Formula	System	Theory	Hirshfeld charge on the Xe atom [e]	Least positive Hirshfeld charge on one F atom [e]	Most positive Hirshfeld charge on one F atom [e]	Hirshfeld spin population on the Xe atom	Lowest Hirshfeld spin population on one F atom	Highest Hirshfeld spin population on one F atom
gaseous XeF3	name: xenon trifluoride	ωB97X-D3(BJ)	0.71	-0.26	-0.19	0.29	0.03	0.66